{"formula": "extra oxygen atom in an interstitial position near the boundary between HfO2 (amorphous) and WSe2 (monolayer)", "case": "0.1 Å into the monolayer WSe2 from interface 1, bonded to 1 Hf + 1 Se at charge 0, bonded to 3 Hf at charge -2", "xc": "HSE06+D3(BJ)", "remark": "one site in one model; this method missed its lab check", "isotropic O-17 hyperfine coupling constant of the atom with the largest spin density, charge state -1 [MHz]": -135.7}